Simulation summary

Task: estimate the r²SCAN result for tetragonal TiNiAl<sub>2</sub> intermetallic (No. 123).
Answer: DOS at E<sub>F</sub> 0.45 per eV per atom

Task: estimate the r²SCAN result for Y4ScS5 (I4/mmm).
Answer: orbital-resolved DOS at E<sub>F</sub> for Y 4d (eV⁻¹ per Y atom) 0.71, orbital-resolved DOS at E<sub>F</sub> for Sc 3d (eV⁻¹ per Sc atom) 1.19 and orbital-resolved DOS at E<sub>F</sub> for S 3p (eV⁻¹ per S atom) 0.076

Task: estimate the r²SCAN result for cubic thallium magnesium vanadium oxide (TlMgVO<sub>4</sub>) (No. 216).
Answer: average volume per atom 20.5 Å³ per atom

Q: What does r²SCAN+rVV10 give for RuI2Br (Amm2)?
A: The average QTAIM atomic volume of Ru is 15.1 Å³, the average QTAIM atomic volume of I is 38.3 Å³ and the average QTAIM atomic volume of Br is 32.0 Å³.

Task: estimate the r²SCAN result for Ca3Mg4Cu2 (C2/m).
Answer: Cu 3d PDOS per atom integrated over occupied states 9.9 and copper 3d band centre (filled states only, Fermi level at zero) -3.13 eV

Task: estimate the r²SCAN result for orthorhombic NiSn intermetallic (No. 55).
Answer: imaginary part of the interband dielectric function at 3 eV 12 and imaginary part of the interband dielectric function at 5 eV 12

Task: estimate the r²SCAN result for cubic Li<sub>6</sub>O(AsO<sub>4</sub>)I (No. 216).
Answer: electron effective mass for density of states calculations 0.53 m_e, effective conduction band density of states (300 K) 9.8e+18 per cm³, energy difference between the first and second conduction bands 2.73 eV, effective mass of holes 9.8 m_e, valence-band density-of-states effective mass 19 m_e and hole effective density of states (Nv) at 300 K 2e+21 per cm³

Q: What does r²SCAN+rVV10 give for Rb2Hg2CdSe4 (C2/m)?
A: The calculated bandgap energy is 1.13 eV.